Computed values

r²SCAN run on polar orthorhombic (Pca21) Hf₀.₅Zr₀.₅O₂ with Ga on 3.12% of the cation sites and Ta on 3.12% of the cation sites, stress-free boundary conditions, one quasirandom Hf₁₅Zr₁₅GaTaO₆₄ simulation cell, whole-cell polarization switching that swaps polar and spacer layers (remark: the same calculation in r2SCAN+rVV10 missed its lab check; another path to the same state is lower; real films switch at far lower fields) finished: intrinsic coercive field from the path's steepest slope (forward) = 10.4 MV/cm, intrinsic coercive field from the path's steepest slope (backward) = 10.5 MV/cm
r²SCAN run on wurtzite AlN with Gd on 16.7% of the cation sites, (0001) film at +2% biaxial strain, one quasi-random Al40Gd8N48 cell, uniform polarization reversal through the layered hexagonal structure (remark: the same calculation in r2SCAN+rVV10 missed its lab check; real films switch at far lower fields) finished: intrinsic coercive field from the path's steepest slope (forward) = 27.6 MV/cm, intrinsic coercive field from the path's steepest slope (backward) = 27.2 MV/cm
LDA run on polar orthorhombic HfO₂ (space group 29) with cation-site Sr at 3.12% and compensating O vacancies on 1.56% of the O sublattice, (111)-oriented film at -2% epitaxial strain, biaxial, one Hf₃₁SrO₆₃ special quasirandom structure, uniform switching through the Pbcm phase, oxygen ions passing through the cation planes (remark: the same calculation in r2SCAN+rVV10 missed its lab check; real films switch at far lower fields) finished: intrinsic coercive field from the path's steepest slope (forward) = 19.1 MV/cm, intrinsic coercive field from the path's steepest slope (backward) = 22.5 MV/cm
r2SCAN+rVV10 run on silicon-doped HfO₂ in the polar Pca2_1 phase, Si on 6.25% of cation sites, (111)-oriented film at 0% epitaxial strain, biaxial, one Hf₃₀Si₂O₆₄ special quasirandom structure, uniform switching in which polar layers become spacers and vice versa (remark: this method missed its lab check; another path to the same state is lower; real films switch at far lower fields) finished: intrinsic coercive field from the path's steepest slope (forward) = 9.1 MV/cm, intrinsic coercive field from the path's steepest slope (backward) = 9.2 MV/cm
r²SCAN run on polar orthorhombic (Pca21) ZrO2 with Fe on 6.25% of the cation sites and compensating vacancies on 1.56% of the O sites, stress-free, one quasi-random Zr30Fe2O63 cell, uniform polarization reversal with the polar and spacer layers swapping roles (remark: the same calculation in r2SCAN+rVV10 missed its lab check; real films switch at far lower fields) finished: intrinsic coercive field from the path's steepest slope (forward) = 6.5 MV/cm, intrinsic coercive field from the path's steepest slope (backward) = 5.7 MV/cm
r2SCAN+rVV10 run on polar orthorhombic Hf₀.₅Zr₀.₅O₂ (space group 29) with cation-site Ca at 3.12% and compensating O vacancies on 1.56% of the O sublattice, (001)-oriented film at +2% epitaxial strain, biaxial, one Zr₁₆Hf₁₅CaO₆₃ special quasirandom structure, uniform switching in which polar layers become spacers and vice versa (remark: this method missed its lab check; the path passes a structure below both polar states; real films switch at far lower fields) finished: intrinsic coercive field from the path's steepest slope (forward) = 23.9 MV/cm, intrinsic coercive field from the path's steepest slope (backward) = 25.3 MV/cm
PBEsol run on polar orthorhombic (Pca21) HfO2 with Ce on 9.38% of the cation sites, stress-free, one quasi-random Hf29Ce3O64 cell, uniform polarization reversal through the tetragonal structure (remark: the same calculation in r2SCAN+rVV10 missed its lab check; real films switch at far lower fields) finished: intrinsic coercive field from the path's steepest slope (forward) = 14.5 MV/cm, intrinsic coercive field from the path's steepest slope (backward) = 13.5 MV/cm
PBEsol run on polar orthorhombic (Pca21) Hf0.5Zr0.5O2 with Mg on 3.12% of the cation sites and compensating vacancies on 1.56% of the O sites, (111) film at +2% biaxial strain, one quasi-random Zr16Hf15MgO63 cell, uniform polarization reversal with oxygen crossing the cation planes, through Pbcm (remark: the same calculation in r2SCAN+rVV10 missed its lab check; real films switch at far lower fields) finished: intrinsic coercive field from the path's steepest slope (forward) = 17.2 MV/cm, intrinsic coercive field from the path's steepest slope (backward) = 16.4 MV/cm